Computed values

rhombohedral Ga2Al2C3 (R-3m) by HSE06 → energy of formation 0.17 eV/atom
tetragonal Pb2HfTiO6 (I4mm) by r²SCAN → energy of formation -2.64 eV/atom
Fe3Ni4Ga (I4/mmm) by r²SCAN → energy of formation -0.14 eV/atom
tetragonal SrPdGe3 (I4mm) by r²SCAN+rVV10 → energy of formation -0.58 eV/atom
orthorhombic SmP3O9 (samarium metaphosphate) (C2221) by r²SCAN → energy of formation -2.72 eV/atom
NaBi2FeO6 (P21) by r²SCAN+U → energy of formation -1.42 eV/atom
orthorhombic La3Pd4Zn4 (Immm) by r²SCAN → energy of formation -0.72 eV/atom
triclinic Sc30Ti6N37 (P1), spin polarisation off by r²SCAN → energy of formation -2.05 eV/atom